Calculated properties

PBE0-D3(BJ)/SMD//B3LYP-D4 with no outer waters predicts that the aqueous conversion of [VOCl(OH)(H2O)3]⁺ (distorted octahedral, singlet) to [VOCl(OH)(H2O)2]⁺ (square pyramidal, singlet) (balanced by liquid water) (remark: not checked against measurements) has a standard Gibbs energy change at 25 °C of 15.0 kJ/mol.
r2SCAN-D4/SMD//B3LYP-D4 with no outer waters gives the aqueous conversion of [Hg(C3H4N2)(H2O)5]²⁺ (distorted octahedral, singlet, ligand bound by 1 ring N, protonated at ring N) to [Hg(C3H4N2)(H2O)]²⁺ (linear, singlet, ligand bound by 1 ring N, protonated at ring N) (balanced by liquid water; ligand, in any protonation state: imidazole) (remark: not checked against measurements) a standard Gibbs energy change at 25 °C of 18.0 kJ/mol.